Q: What does r2SCAN+U give for La2AlVO6 in #14?
A: The magnetic moment is 0.0 μ_B/atom.

Task: estimate the DFT (r2SCAN) result for KAgBi2Se4 in #74.
Answer: magnetic moment 0.0 μ_B/atom

Q: What does DFT (r2SCAN) give for Cu3Sn in #194?
A: The magnetic moment is 0.0 μ_B/atom.

Q: What does DFT (r2SCAN) give for yttrium(III) oxide (Y2O3) in #167?
A: The magnetic moment is 0.0 μ_B/atom.

Q: What does DFT (PBE) give for Zr4As5S3 in P4mm?
A: The magnetic moment is 0.0 μ_B/atom.

Q: What does r2SCAN+U give for Cr2Si4O11 in #1?
A: The magnetic moment is 0.0 μ_B/atom.

Q: What does DFT (r2SCAN) give for Ti2TaSiC2 in #194?
A: The magnetic moment is 0.0 μ_B/atom.

Q: What does DFT (r2SCAN) give for Si7H10 in #146?
A: The magnetic moment is 0.0 μ_B/atom.